Calculated properties

According to HSE06 at r2SCAN's lattice, the boron–magnesium complex (BGa–MgGa) in wurtzite gallium(III) nitride (charge state -1, C1 symmetry) has a length of the shortest B–N bond at the defect center of 1.596 Å.